Calculated properties

DFT (r2SCAN) predicts that As substituting for Si at the (011) twin boundary in C54 TiSi2 (most stable site, one solute atom per 1.13 nm², with a the shortest axis and c the longest) has a shortest As-Ti distance from the solute of 2.55 Å, a shortest As-Si distance from the solute of 2.56 Å, a Bader charge of the As solute of -0.98 e and a Voronoi volume of the As solute of 14.9 Å³.